DFT (LDA) gives a sheet of LaFI2 (two layers, turned 180°, I over La) an ionization potential (IP) of 6.7 eV.
DFT-r2SCAN predicts that RbKBa2P2 (P-4m2) (1 + 1 superlattice) has an atomic volume of 38 Å^3/atom.
DFT-r2SCAN predicts that Ti2Co4CuRh (P4/mmm) (1 + 1 superlattice) (remark: doubtful) has a ΔEf of -0.3 eV per atom.
DFT-PBEsol predicts that TiCoGe (Pnma) has a calculated energy band gap of 0.0 eV.
PET-OMat-S (machine-learned potential) gives Nb₄MoCo₃ (P4/mmm) an elastic stiffness c44 of 54.60 GPa, a highest zone-center phonon frequency of the computed cell of 243.9 1/cm, a Poisson's ratio (Voigt–Reuss–Hill average) of 0.363, a longitudinal wave velocity of the polycrystalline aggregate of 5.265 km/s, a shear sound speed (polycrystalline) of 2.445 km/s and a ΘD (elastic) of 329.9 K.
DFT-PBEsol predicts that Hf₂Ni₈AgHg (P-4m2) (1 + 1 superlattice) has a DOS within ~0.4 eV of EF of 0.717 states/eV per atom.
DFT-PBEsol gives ordered Zr₂Si₀.₅Ge₀.₅ (P4/mbm) (2 + 2 superlattice) a ΔEf of -0.8 eV per atom.
PET-OMat-S+D3(BJ) (machine-learned potential) gives Cs₂LuScTe₄ (R-3m) (2 + 2 superlattice) a ΔEf of -1.3 eV per atom.